Simulation summary

The Be$_{\mathrm{Ga}}$–Al$_{\mathrm{Ga}}$ pair in wurtzite gallium(III) nitride in P6$_{3}$mc, hexagonal (N↑ − N↓ equivalent to 1 μB at q = 0 and 0 μB at q = -1) was studied in HISS (remark: such values missed their lab check), where its effective phonon energy ħΩ in charge state 0, along the 0/-1 configuration coordinate equals 39 meV, its E(q = -1, R$_{eq}$ of q = 0) − E(q = -1, R$_{eq}$ of q = -1) equals 1.26 eV, its mean number of phonons emitted (Huang–Rhys factor) on relaxing in charge state -1 from the charge 0 geometry equals 25, its effective phonon energy ħΩ in charge state -1, along the 0/-1 configuration coordinate equals 48 meV and its photoluminescence linewidth at 0 K for recombination of a conduction-band electron with the defect in charge state 0 equals 0.46 eV.